Calculated properties

| formula | system | method | remark | result |
|---|---|---|---|---|
| clean Ru(0001) | reaction Ru(C6H6)(chd) → Ru(chd)* + C6H6* (Ru(C6H6)(chd) = (benzene)(1,3-cyclohexadiene)ruthenium) at a full inhibitor layer of acetylacetone (enol) (bound by Hacac → C5H7O2* + ½ H2; 2.5 per nm²), slab cell with a surface area of 1.57 nm² | r²SCAN+rVV10 | not checked against measurements; from a constrained structure, not a true saddle; the inhibitors move aside, over an unknown barrier; the true top may be higher | E_TS relative to the separated reactants 1.67 eV; ΔE‡ (from the adsorbed state) 2.56 eV; transition-state energy difference between the inhibited and uninhibited surfaces (inhibited − uninhibited, each at its best site) 4.77 eV |
| NH2/OH/NH-terminated amorphous Si2N2O (1.7, 3.4 and 3.4 groups/nm², respectively) | reaction N-H* + BCl3 → N-BCl2* + HCl, slab cell with a surface area of 1.18 nm² | r²SCAN+rVV10 | this method missed its lab check on barriers; its edge-sharing tetrahedra may be unusually reactive; one patch of a glass that a learned potential made; the slab has a lower form | E_TS relative to the separated reactants -0.85 eV |
| amorphous Si3N4 film surface with NH2 and NH site densities of 4.3 and 4.3 nm⁻², respectively | reaction Mo(CO)6 → Mo(CO)5* + CO at a full inhibitor layer of benzotriazole (bound by benzotriazole + NH2* → C6H4N3* + NH3; 3.4 per nm²), slab cell with a surface area of 1.16 nm² | rev-vdW-DF2//r²SCAN+rVV10 | not checked against measurements; a higher saddle may lie on the way; from a constrained structure, not a true saddle; its edge-sharing tetrahedra may be unusually reactive; one patch of a glass that a learned potential made; the constraint may raise the top; the slab has a lower form | E_TS relative to the separated reactants 3.00 eV; ΔE‡ (from the adsorbed state) 3.50 eV; transition-state energy difference between the inhibited and uninhibited surfaces (inhibited − uninhibited, each at its best site) 2.33 eV |
| amorphous Al2O3 with 7.2 OH per nm² | reaction [C2H5O]* + Ru(tmm)(CO)3 → [C2H5O]Ru(tmm)(CO)2* + CO (Ru(tmm)(CO)3 = tricarbonyl(trimethylenemethane)ruthenium) at a full inhibitor layer of ethanol (bound by EtOH + OH* → C2H5O* + H2O; 5.4 per nm²), less one molecule per cell,, 1.11 nm² cell | rev-vdW-DF2//r²SCAN+rVV10 | not checked against measurements; a spectator ligand has slipped on or left its metal; from a constrained structure, not a true saddle; one patch of a glass that a learned potential made; the slab has a lower form; the true top may be higher | E_TS relative to the separated reactants 1.71 eV; ΔE‡ (from the adsorbed state) 2.37 eV |
| clean Pt(111) | reaction HfCl4 → HfCl3* + Cl* at a full inhibitor layer of 3-hexyne (bound by hexyne → C6H9* + ½ H2; 3.0 per nm²), less one molecule per cell,, slab cell with a surface area of 1.67 nm² | r²SCAN+rVV10 | not checked against measurements | E_TS relative to the separated reactants -1.04 eV; ΔE‡ (from the adsorbed state) 0.47 eV; transition-state energy difference between the inhibited and uninhibited surfaces (inhibited − uninhibited, each at its best site) 0.64 eV; reaction energy from the separated reactants to the adsorbed products -1.14 eV |
| bare TiN(100) surface | reaction RuO4 → RuO3* + O* at a full inhibitor layer of ethanethiol (bound by EtSH → C2H5S* + ½ H2; 5.0 per nm²), slab cell with a surface area of 1.78 nm² | r²SCAN+rVV10 | not checked against measurements; from a constrained structure, not a true saddle; other bonds change too; the inhibitors move aside, over an unknown barrier | E_TS relative to the separated reactants -5.18 eV; transition-state energy difference between the inhibited and uninhibited surfaces (inhibited − uninhibited, each at its best site) 1.80 eV |
| hydroxylated m-ZrO2(-111) surface (4.5 bridging OH/nm²) | reaction [C4H8O]H* + MoO2Cl2 → [C4H8O]MoOCl2(OH)* at a full inhibitor layer of butanal (bound by butanal + H* → C4H9O*; 3.0 per nm²), less one molecule per cell,, slab cell with a surface area of 1.33 nm² | rev-vdW-DF2//r²SCAN+rVV10 | not checked against measurements | E_TS relative to the separated reactants 0.25 eV; ΔE‡ (from the adsorbed state) 2.13 eV; reaction energy from the separated reactants to the adsorbed products 0.05 eV |
| amorphous Ta2O5 with 4.7 OH/nm² | reaction O-H* + Ru(tmm)(CO)3 → O-Ru(CO)3(tmm·H)* (Ru(tmm)(CO)3 = tricarbonyl(trimethylenemethane)ruthenium) at a full inhibitor layer of acetylacetone (enol) (bound by Hacac + OH* → C5H7O2* + H2O; 3.1 per nm²), slab cell with a surface area of 1.27 nm² | HSE06-D3(BJ)//r²SCAN+rVV10 | not checked against measurements; one patch of a glass that a learned potential made; the slab has a lower form | E_TS relative to the separated reactants 1.23 eV; ΔE‡ (from the adsorbed state) 1.97 eV; transition-state energy difference between the inhibited and uninhibited surfaces (inhibited − uninhibited, each at its best site) 1.10 eV; reaction energy from the separated reactants to the adsorbed products 0.08 eV |